Task: estimate the PBEsol result for KBa3 (Fm-3m).
Answer: average DOS within approximately ±0.4 eV of the Fermi level 1.581 states/eV per atom, Hill shear modulus 2.57 GPa, VRH-averaged elastic modulus E 6.89 GPa, ω_max(Γ) of the simulation cell 90.92 cm-1, alloy formation energy referenced to the Im-3m phases of potassium and barium 126.5 meV/atom and Hill-averaged Poisson ratio 0.341

Q: What does LDA give for AuSb2 (Pa-3) (external pressure of 8 GPa)?
A: The average DOS within approximately ±0.4 eV of the Fermi level is 0.373 states/eV per atom.

Task: estimate the LDA result for D03 Ta3W (Fm-3m).
Answer: average DOS within approximately ±0.4 eV of the Fermi level 1.012 states/eV per atom and alloy formation energy referenced to the Im-3m phases of tungsten and tantalum -51.51 meV/atom

Task: estimate the TPSS result for ε-TiH2.
Answer: average DOS within approximately ±0.4 eV of the Fermi level 0.376 states/eV per atom

Q: What does LAK give for hcp Mg (P63/mmc)?
A: The average DOS within approximately ±0.4 eV of the Fermi level is 0.320 states/eV per atom.

Task: estimate the PBEsol result for Ag (Fm-3m).
Answer: average DOS within approximately ±0.4 eV of the Fermi level 0.277 states/eV per atom

Task: estimate the SCAN result for alpha-Cr (remark: doubtful).
Answer: average DOS within approximately ±0.4 eV of the Fermi level 0.638 states/eV per atom

Q: What does rSCAN give for LaPd2Pb (P4/mmm)?
A: The average DOS within approximately ±0.4 eV of the Fermi level is 0.505 states/eV per atom.